Calculated properties

mBEEF predicts that Ca2BiNbO6 (C2/m) (-1% uniaxial strain along [010]) has an electron effective mass m* of 0.47 m_0.
LDA gives C6H12O6Re2S2 (P-1) (under 2 GPa) (remark: doubtful) an electron effective mass m* of 2.66 m_0.
HSE06+D3 gives In2GaSe2S (P3m1) (at 1.5 GPa) an electron effective mass m* of 0.14 m_0.
LDA gives CSe2 (Pnma) an electron effective mass m* of 1.41 m_0.
r2SCAN+D3(BJ)-ATM predicts that Zr2Pt2GaBi (I-42d) (+1% biaxial strain in the (110) plane) has an electron effective mass m* of 0.83 m_0.
rVV10 gives C12H10Cl2ZnN2O4 (P-1) an electron effective mass m* of 2.72 m_0.
r2SCAN predicts that Rb2SCl4Br2 (I4/mmm) has an electron effective mass m* of 0.50 m_0.
PBEsol predicts that high tridymite (SiO2) has an electron effective mass m* of 0.58 m_0. Experiment gives SiO2 (amorphous) an electron mass of 0.5 m_e (film, tunnelling effective mass, thermally grown thin oxide, Fowler-Nordheim tunnelling).
r2SCAN predicts that PbMgS2 (I-42d) has an electron effective mass m* of 0.51 m_0.
r2SCAN gives Rb4IrO4 (C2/m) (remark: doubtful) an electron effective mass m* of 4.07 m_0.
r2SCAN+D3(BJ) predicts that BaAs2Cl8 (C2/m) has an electron effective mass m* of 1.05 m_0.
r2SCAN predicts that ilmenite-type ZnGeO3 (under +3% shear between [1-100] and [0001]) has an electron effective mass m* of 0.25 m_0.